First-principles data

compound  symmetry  functional  volume per atom [A^3/atom]
Cu2In2Bi  P3m1  DFT-PBEsol  21